DFT results

ωB97M-V//r²SCAN+rVV10 run on H-terminated Si(001)-(2×1) under +3.0% in-plane strain, reaction Ge2H6(g) + H* → GeH3* + GeH4(g) (exchange with a surface group; the molecule's Ge atom gives one of its own H atoms to the leaving group, and takes the surface's) at a surface Si atom, surface supercell of 2.51 nm² (remark: not checked against measurements) finished: ΔE_ads before reaction (negative if bound) = -0.53 eV, reaction energy from separated reactants to separated products = -0.16 eV, E(adsorbed products) − E(separated reactants), before desorption = -0.37 eV, desorption energy of the gaseous product = 0.22 eV